Simulation summary

ScY2N3 in Immm
functional: hybrid DFT (HSE06)
remark: doubtful
electron band mass: 0.24 m_e

TaNb3AsBi3 in Pmm2, no. 25
functional: DFT (PBEsol)
density of electronic states g(E) within roughly 0.2 eV on either side of the Fermi level: 0.279 states/eV per atom
polycrystalline shear modulus in the Voigt-Reuss-Hill approximation: 55.98 GPa
Hill-averaged Young's modulus: 147.2 GPa
Poisson's ratio (Hill): 0.315
vL (polycrystal): 4.262 km/s
polycrystalline transverse sound velocity: 2.215 km/s

Mg2H2O3 in P-3m1, no. 164, -1% uniaxial strain parallel to [11-20]
functional: HSE06+BSE
ground-state direct-exciton binding energy: 0.617 eV
lowest bright exciton energy: 5.230 eV
refractive index at 589 nm including excitonic effects: 1.708

YZrSn2 in Pm, no. 6
functional: hybrid DFT (HSE06)
density of electronic states g(E) within roughly 0.4 eV on either side of the Fermi level: 0.354 states/eV per atom
Γ-point frequency of the computational cell's topmost phonon branch: 212.8 cm-1

NaMoTl2F6 in Fm-3m, +2% biaxial strain in the (111) plane
functional: EV93
maximum local spin moment: 2.608 μ_B

RuCoAl in Cmcm, no. 63, biaxial ε∥ = +1.6%, (001) plane
functional: PET-OMat-S (machine-learned potential)
remark: without LO-TO splitting
highest-frequency Γ mode without LO–TO splitting: 401 cm-1

CuAl7 in Fm-3m
functional: DFT (r2SCAN)
bulk resistivity at room temperature: 6 μΩ cm

BaCaAs2 in P-6m2, no. 187, under uniaxial strain of +2% in the [1-100] direction, other dimensions fixed
functional: hybrid DFT (HSE06)
mean NN distance: 2.872 Å
shortest As–X distance (X in the first shell): 2.529 Å
longest As–X distance (X = first-shell neighbor): 2.529 Å

Mn4Ru2Al3Ga3 in I4/mmm, no. 139
functional: optB88-vdW
remark: doubtful: it includes the strain energy of another functional's geometry
E_form: -0.2 eV per atom

WO3 in P2_1/c, no. 14, +3.6% shear deformation between [001] and [010]
functional: hybrid DFT (HSE06)
minimum optical phonon frequency ω_min at the Γ point (imaginary modes negative): 35.78 cm-1

HfMoNi2Ge4 in P4mm, no. 99
functional: r2SCAN+rVV10
remark: doubtful: the cells may be in different spin or electronic states, so their differences needn't come from the stated change
density of electronic states g(E) within roughly 0.2 eV on either side of the Fermi level: 0.467 states/eV per atom

K3In2Cl5 in I4/mmm
functional: DFT (PBEsol)
electron band mass: 0.36 m_e